Computed values

free-standing (100) slab of antipolar orthorhombic (Pbca) HfO2 with 7 cation layers, bare slab, Miller indices for a 10.0 × 5.2 × 5.0 Å cell | r²SCAN+rVV10 (remark: not checked against measurements) | magnitude of the lateral cation–anion polar displacement at the film's mid-thickness 0.020 Å | out-of-plane polar displacement of cations relative to anions at the film centre (magnitude) 0.001 Å
a free-standing (001) film of 6 cation layers cut from polar orthorhombic (Pca21) Hf0.5Zr0.5O2, polar axis c, Hf and Zr in alternate planes, with 1 × (O replaced by N on the positive face and H⁺ added on the negative face) per 26 Å² cell | r²SCAN+rVV10 (remark: not checked against measurements) | magnitude of the lateral cation–anion polar displacement at the film's mid-thickness 0.012 Å